Calculated properties

| crystal | symmetry | system | theory | result |
|---|---|---|---|---|
| Ag4SnSb | P4/mmm | (110) plane strained biaxially by +1% | r2SCAN+SOC | DOS within ~0.2 eV of E_F 0.334 states/eV per atom; energy difference ΔE with respect to the unstrained lattice 1.097 meV atom⁻¹; avg. in-plane stress (+ = tension) 0.813 GPa |
| Mn2GaGe | I4mm | - | r²SCAN | ΔH_f -0.04 eV atom⁻¹ |